[optB86b-vdW] triclinic ordered W0.8Mo0.2 [P-1]: mean density of states in a window of roughly ±0.4 eV centred on E_F = 0.526 states/eV per atom
[r2SCAN+rVV10] trigonal V3Ti2S4Se6 [P3m1]: mean density of states in a window of roughly ±0.4 eV centred on E_F = 0.462 states/eV per atom, near-E_F spin polarization = 63.77 %, Voigt–Reuss–Hill shear modulus = 20.45 GPa, VRH-averaged elastic modulus E = 52.19 GPa, elastic modulus C11 = 104.9 GPa, elastic modulus C12 = 51.32 GPa
[WC] trigonal AlIn5N3P3 [P3m1]: mean density of states in a window of roughly ±0.4 eV centred on E_F = 0.068 states/eV per atom
[GGA-PBEsol] orthorhombic Pt2Sr2Si5Ge [Amm2]: mean density of states in a window of roughly ±0.4 eV centred on E_F = 0.299 states/eV per atom, frequency of the highest optical mode at Γ in the computed cell = 404.5 1/cm, ΔE_mix vs. I4mm SrPtGe3 and I4mm SrPtSi3 = 1.390 meV atom⁻¹
[HSE] tetragonal magnesium yttrium gallium silicide Mg2Y6Ga3Si [I4mm]: mean density of states in a window of roughly ±0.4 eV centred on E_F = 0.487 states/eV per atom
[r²SCAN] monoclinic copper indium iron sulfide Cu3In2FeS6 [C2] (remark: not the ground state): mean density of states in a window of roughly ±0.4 eV centred on E_F = 0.232 states/eV per atom, near-E_F spin polarization = -33.20 %, highest spin moment of any atom = 3.569 μB
[r2SCAN+SOC] Ba2HfZrAu4Ga4 [Imm2]: mean density of states in a window of roughly ±0.4 eV centred on E_F = 0.375 states/eV per atom
[r2SCAN+SOC] La4Ru4Si3Ge [I4mm], at 0.5 GPa: mean density of states in a window of roughly ±0.4 eV centred on E_F = 0.656 states/eV per atom